MgZr3N (Pm-3m), As substituting for N, 1 in 8 by HSE06 → substitution energy 3.8 eV